Simulation summary

According to r2SCAN+rVV10, a lithium dopant on a germanium site in GST124 [R3m] (1 out of 4) has a lattice constant a of 4.215 Å, a unit-cell parameter c of 42.52 Å, an avg. dopant–NN distance (3 neighbors) of 2.785 Å and a relative variation of the volume per atom of -1.215 %.
According to DFT (r2SCAN), pyrite-type SiN$_{2}$(110) surface (d$_{slab}$ = 9.4 Å) has an E$_{vac}$ − E$_{CBM}$ of 4.79 eV.
According to MACE-MPA-0 (machine-learned potential), Sc$_{4}$SiTe$_{3}$(100) surface [I4/mmm] (d$_{slab}$ = 5.7 Å) has a surface energy of 0.37 J/m^2.
According to hybrid DFT (HSE06), a (110) slab of Sr$_{2}$Cu (about 8 Å thick, with gold in place of the outermost copper) has a work function of 2.54 eV.
According to hybrid DFT (HSE06), Cu8In6Sn6Bi3Sb [Pm] has a calculated band-gap energy of 0.00 eV.
At the DFT (LDA) level, the (110) surface of MgYPt2 [Fm-3m] (7.0 Å film) (remark: doubtful) shows a work function of 3.61 eV.
At the DFT (LDA) level, Be$_{3}$HgTe$_{2}$S$_{2}$ [Cmm2] shows a hole effective mass (harmonic mean over directions) of 0.234 mₑ.
According to DFT (r2SCAN), a neutral sulfur vacancy in ordered ZnS$_{0.25}$Te$_{0.75}$ [P1] (pure-element reservoirs, 32-atom supercell) has a formation energy of 3.65 eV.
According to HSE06+D3(BJ), a 2D slab of Cu$_{2}$MoCl$_{6}$ [R3] (2 layers thick) (remark: doubtful) has an E$_{vac}$ − E$_{CBM}$ of 6.10 eV.
According to HSE06+D3(BJ), a tellurium dopant on an iodine site in antimony sulfoiodide [C2/m] (1 out of 12) (remark: doubtful: it includes the strain energy of another functional's geometry) has an energy of substitution of 1.91 eV.
According to optB88-vdW, Hf substituting for Y (8-fold site) in Y5Ge3 [P63/mcm] (1 in 20) has an electronic DOS in a window of about ±0.4 eV centered on the Fermi energy of 0.668 states/eV per atom.
At the HSE06+D3 level, a 2D slab of GaAlSe$_{3}$ [Cmc2$_{1}$] (1L) shows a cleavage energy of 0.23 J/m^2.
At the DFT-PBEsol level, scandium at a substitutional site in hcp cobalt (1 out of 36) shows an energy of substitution of 0.09 eV.
According to hybrid DFT (HSE06), Sc2Se3 [Fddd] has a calculated band-gap energy of 1.48 eV. When it is measured, the band gap is 2.13 eV.
According to hybrid DFT (HSE06), a (100) slab of PdAu$_{4}$Ag$_{3}$ (~10 Å slab cut parallel to {110} of the tetragonal parent structure, with Li occupying the outermost Ag sites) has a work function of 4.19 eV.
According to hybrid DFT (HSE06), a tin dopant on an indium site (site 1 of 3) in In$_{6}$GaSb$_{7}$ [C2/m] (1 out of 18) has an electronic DOS in a window of about ±0.4 eV centered on the Fermi energy of 0.523 states/eV per atom.
At the HSE12 level, a 2D slab of PtSSe [C2/m] (3 layers thick) shows a calculated band-gap energy of 1.42 eV.
At the EV93 level, BeCd$_{3}$S$_{4}$(100) surface [I$\bar{4}$2m] (d$_{slab}$ = 14.0 Å) shows an E$_{vac}$ − E$_{VBM}$ of 5.80 eV.
According to DFT (LDA), CsTlTe [P3m1] has a calculated largest gap near E$_{F}$ of 1.481 eV and a calculated occupied-unoccupied gap of 1.481 eV.
According to DFT (r2SCAN), BaScAu(100) surface [P4/nmm] (d$_{slab}$ = 7.2 Å) has an average distance from each atom to its closest neighbor of 2.906 Å, a film thickness measured between the outermost atomic centers of 5.596 Å and a shortest interatomic distance d$_{min}$ of 2.678 Å.
According to hybrid DFT (HSE06), a neutral Mg vacancy (site 2 of 3) in Sr2Mg4SnGe3 [P-4m2] (30-atom cell) has an electronic DOS in a window of about ±0.4 eV centered on the Fermi energy of 0.300 states/eV per atom.
According to OFR2, CaRhBi$_{2}$(100) surface [P4/nmm] (d$_{slab}$ = 9.0 Å) (remark: doubtful: it includes the strain energy of another functional's geometry) has a surface energy of 0.58 J/m^2.
At the hybrid DFT (HSE06) level, Ni$_{5}$Ge(100) surface [C2/m] (d$_{slab}$ = 3.7 Å) (remark: doubtful: the run may have ended in a false, metastable or unconverged electronic or spin state) shows an electronic DOS in a window of about ±0.2 eV centered on the Fermi energy of 0.221 states/eV per atom, a spin polarization P close to the Fermi level of 38.51 % and a highest spin magnetic moment among all atomic sites of 0.858 μ_B.
According to DFT (r2SCAN), PbGe2Se3 [Cmcm] has an E$_{f}$ of -0.16 eV atom⁻¹.
At the DFT-PBEsol level, PtCu$_{5}$Zn$_{6}$(001) surface [Immm] (d$_{slab}$ = 5.7 Å) shows an electronic DOS in a window of about ±0.2 eV centered on the Fermi energy of 0.336 states/eV per atom.
According to DFT-PBEsol, RhAsS(010) surface [Pca2$_{1}$] (d$_{slab}$ = 5.8 Å) has an E$_{vac}$ − E$_{VBM}$ of 4.92 eV.
At the DFT (r2SCAN) level, PoSe$_{3}$ [Im$\bar{3}$m] shows a lattice constant a of 5.917 Å.
According to DFT-PBEsol, YNi$_{4}$Sn$_{6}$ [I$\bar{4}$2m] (remark: without LO-TO splitting) has a highest Γ-point phonon frequency of 240 cm^-1.
According to DFT (r2SCAN), MgHg$_{4}$Se$_{2}$S$_{2}$Te [C2] has a volume of 28.5 A^3/atom.
At the DFT-PBEsol level, the (100) surface of Fe4RhPd4 [I4/mmm] (7.9 Å film) shows a surface energy of 2.14 J/m^2.
At the PET-OMat-S (machine-learned potential) level, a germanium dopant on an indium site in Mg$_{2}$AgInTe$_{4}$ [I$\bar{4}$2m] (1 out of 4) shows an energy of substitution of 1.21 eV.
At the hybrid DFT (HSE06) level, a (110) slab of Co$_{5}$Pt$_{4}$ (approx. thickness: 11 Å, orientation: {100} (parent cubic basis), substitution: Ni for outermost Co) shows a magnetization M of 1.23 Bohr magnetons per atom.